{"compound": "bare monoclinic HfO2(-111)", "system": "ordered monolayer of the phosphonic acid C11H23O3P (R-PO(OH)2 → RPO3H* + H*, R = undec-10-enyl, H* on a surface anion), 4.58 molecules per nm², 2 per cell", "method": "optB88-vdW on rev-vdW-DF2 geometries", "remark": "this kind of calculation missed its lab check; such changes were mostly too negative; a proton has passed between the heads, so the equation gives their average form", "WF shift vs. uncoated substrate (flat-band vacuum-level step) [eV]": -1.04}
{"compound": "bare m-ZrO₂(-111) surface", "system": "ordered monolayer of the amine C12H27N (R-NH2 → RNH2*, R = dodecyl), 4.51 molecules per nm², 2 per cell", "method": "rev-vdW-DF2", "remark": "this kind of calculation missed its lab check; such changes were mostly too negative", "WF shift vs. uncoated substrate (flat-band vacuum-level step) [eV]": -2.38}
{"compound": "OH-covered (0001) face of α-Al₂O₃ bearing 15.3 bridging OH groups per square nanometre", "system": "ordered monolayer of the aminosilane C15H35NSi (O-H* + R-SiMe2(NMe2) → O-SiMe2R* + HNMe2, R = undecyl), 3.41 molecules per nm², 2 per cell", "method": "rev-vdW-DF2", "remark": "this kind of calculation missed its lab check; such changes were mostly too negative", "WF shift vs. uncoated substrate (flat-band vacuum-level step) [eV]": 0.45}
{"compound": "pristine W(110)", "system": "ordered monolayer of the phosphonic acid C8H19O3P (R-PO(OH)2 → RPO3H* + ½ H2, R = octyl), 4.04 molecules per nm², 2 per cell", "method": "r²SCAN+rVV10 on rev-vdW-DF2 geometries", "remark": "this kind of calculation missed its lab check; such changes were mostly too negative", "coating-induced work function change [eV]": -3.03}